- amorphous HfO2 with 6.7×10¹⁴ OH/cm², reaction MoCl5 → MoCl4* + Cl* at a full inhibitor layer of 3-hexyne (bound by hexyne + H* → C6H11*; 2.5 per nm²), 1.19 nm² cell: HSE06-D3(BJ)//r²SCAN+rVV10 (remark: not checked against measurements; an unconfirmed saddle; includes a rearrangement of the surface; one patch of a glass that a learned potential made; the adsorbed precursor is ionized, so this holds only at about one per cell) activation barrier relative to the adsorbed state 1.05 eV
- aqueous cleavage of the Si-N bond of Si(NH2)3-NH2 (a cluster model of silicon nitride) by HO2⁻ (keeping its O-O bond), 3 further explicit waters, etchant at 1 mol/L, associative path: PBE0-D3(BJ)/SMD//B3LYP-D4 (remark: this method missed its lab check) G(product complex) − G(separated reactants) at 25 °C -29.6 kJ/mol
- regular C-C bond with added 2 F near the interface of SiO2 on the polar faces of 4H-SiC (model 4), 1.1 Å into the 4H-SiC from interface 1, the Si face, (0001), of 4H-SiC against SiO2: HISS (remark: one site in one model; the defect moves or rebonds away from this site; not checked against measurements) total binding energy with respect to 2 isolated F atoms (positive = stable), with the charge state held at +2 4.96 eV, total binding energy with respect to 2 isolated F atoms (positive = stable), with the charge state held at 0 4.76 eV, binding energy (positive if bound) relative to 2 free F atoms (Fermi level at the VBM of 4H-SiC) 4.96 eV, binding energy (positive if bound) relative to 2 free F atoms (Fermi level at mid-gap of 4H-SiC) 4.76 eV
- InGaZnO4 (IGZO) [P2/m], O monovacancy (V_O), with its cations ordered, on the O site with 3 In + 1 Zn neighbours at a mean 2.12 Å, net spin 0 μB at charge +2 and 1 μB at charge +1, in a metastable form at charge +2: HSE06 hybrid DFT (remark: one charge is never the lowest (negative U); such barriers missed their lab check, and real ones can be far lower) classical hole-capture energy barrier from the crossing of the configuration-coordinate curves, initial charge +1 1.08 eV
- non-crystalline Si3N4 functionalized with NH2 at 4.3 groups/nm² and NH at 4.3 groups/nm², C atom (bonded to H, O and 2 C) of intact adsorbed AlMe2(OiPr), coverage 0.86 per nm²: PBEsol ΔSCF on r²SCAN+rVV10 geometries (remark: its lab check passed, but had no case like this; one small patch, and a learned potential made the glass; the surface is metastable, as it has a lower form) binding energy Eb of the carbon 1s level with respect to the vacuum level of the surface without adsorbates (calibrated to one measured line) 290.20 eV
- α-quartz silica, vanadium atom occupying a Si lattice site, charge 0, spin 1/2, about C2 symmetry, nucleus: O with 1 Si at 1.62 Å and 1 V at 1.76 Å, 1.76 Å from the atom with the most spin, mean of 2 alike: HSE06 hybrid DFT ¹⁷O A_iso 2.53 MHz, ¹⁷O anisotropic HFCC A_aniso (A∥ = A_iso + 2A_aniso) -5.63 MHz, ¹⁷O NQCC -3.36 MHz, EFG asymmetry parameter η 0.26, N↑ − N↓ in the atom's Voronoi cell 0.012 electrons, spin-up minus spin-down p occupation in the atom's PAW sphere -0.001 electrons
- gaseous MnI3⁺, rearranged, cation of: manganese triiodide: ωB97M-V//ωB97X-D3(BJ) ground-state 2S + 1 value 6
- HF2⁻-induced Ge–Ge cleavage of GeHF2-GeH3 in water (cluster model for Ge), 3 further explicit waters, etchant at 1 mol/L, associative path: r²SCAN-D4/SMD//B3LYP-D4 (remark: this method missed its lab check; B3LYP-D4 and ωB97M-V disagree, so the saddle may be misplaced; ωB97M-V's barriers for Ge and SiGe are far above those from measured etch rates) overall free-energy barrier ΔG‡ (25 °C, largest climb from the reactants or any earlier minimum) 115.0 kJ/mol, per-bond log10 TST rate (rate in s⁻¹) for 1 M etchant at T = 25 °C -7.4
- rutile polymorph of TiO2, (110) film at -2% biaxial strain, space group Imma: DFT (PBEsol) (remark: not checked against measurements) strain energy referenced to the fully relaxed, stress-free cell 45.7 meV per formula unit, average in-plane stress (tensile positive) -12.1 GPa
- PhSH adsorbed on bare θ-TaN(0001), ending in Ta, coverage 1.12 per nm², intact: r²SCAN+rVV10 (remark: the surface is metastable, as it has a lower form; at best metastable, as a reacted form is lower in r2SCAN+rVV10) net Bader charge of the adsorbate -2.47 e, work function change upon adsorption -1.23 eV
- CuNi2Ti [Pmmn], averaged over orientations, single crystal with fully diffuse surfaces, with the a axis shorter than b: PBEsol + a Boltzmann size-effect model (remark: not checked against measurements; its bulk resistivity comes from a calculation that missed its lab check) resistivity of a 5 nm wide square wire at 295 K 45.6 uOhm cm, resistivity of a 10 nm wide square wire at 295 K 31.0 uOhm cm, resistivity of a 20 nm wide square wire at 295 K 23.6 uOhm cm, resistivity of a 50 nm wide square wire at 295 K 19.3 uOhm cm
- reaction COH* → OH* + C* on Si-terminated hexagonal MoSi2(10-11): harmonic transition-state theory on r²SCAN+rVV10//rev-vdW-DF2 (remark: the same calculation in rev-vdW-DF2 missed its lab check on barriers) base-10 logarithm of the forward reaction rate constant in s⁻¹ at 200 °C 5.6, base-10 logarithm of the forward reaction rate constant in s⁻¹ at 300 °C 6.8, base-10 logarithm of the forward reaction rate constant in s⁻¹ at 400 °C 7.6, log10 of the site-normalized backward rate constant in s⁻¹ at unit coverages, 300 °C -8.4
- monoclinic β-Ga2O3 (C2/m) with 8.33% of the Ga atoms replaced by Ce (3.2×10²¹ cm⁻³), periodic array of neutral dopants, site beside 6 O, at the undoped r2SCAN lattice, no spin-orbit coupling: r2SCAN meta-GGA (remark: not checked against measurements; dopant states pin the Fermi level, so the carrier count is an estimate) band velocity relative to the undoped band's (corrected for the array's band folding, conduction band, at the level that 0.5 electrons per dopant would reach) 1.02, spectral weight kept by the unfolded band (conduction band, at the level that 0.5 electrons per dopant would reach) 80 %, share of the band on Ce (conduction band, at the level that 0.5 electrons per dopant would reach) 4.8 %, share of the band on the replaced atom before doping (conduction band, at the level that 0.5 electrons per dopant would reach) 4.1 %
- CH3N* dissociation to CH2N* + H* at the (111) surface of molybdenum: harmonic transition-state theory on optB88-vdW//rev-vdW-DF2 (remark: the same calculation in rev-vdW-DF2 missed its lab check on barriers) base-10 logarithm of the forward reaction rate constant in s⁻¹ at 200 °C 8.0, base-10 logarithm of the forward reaction rate constant in s⁻¹ at 300 °C 8.7, base-10 logarithm of the forward reaction rate constant in s⁻¹ at 400 °C 9.3, log10 of the site-normalized backward rate constant in s⁻¹ at unit coverages, 300 °C 6.3
- gas-phase dissociation GaCl3(thf) → GaCl3 + THF, thf: tetrahydrofuran: ωB97M-V//ωB97X-D3(BJ) (remark: not checked against measurements) bond dissociation energy at 0 K 1.23 eV
- beta-Ga2O3 [C2/m], Mg on Ga's site next to interstitial H, charge +1, spin 1/2, on the Ga site with 6 O at a mean 2.00 Å, about C1 symmetry, nucleus: Ga with 4 O at 1.80 to 1.92 Å, 1.92 Å from the atom with the most spin: DD-PBE0 on HSE06 geometries ⁶⁹Ga quadrupole coupling constant 33.2 MHz, N↑ − N↓ in the atom's Voronoi cell -0.005 electrons